crystal, symmetry, theory, result
cubic WS3, "Pm-3m, #221", PET-OMAD-S (machine-learned potential), volume 25.0 Å³/atom
In2AlAs3, I-4m2, GGA-PBEsol, lowest optical phonon at the zone centre (negative if imaginary) 46.68 cm⁻¹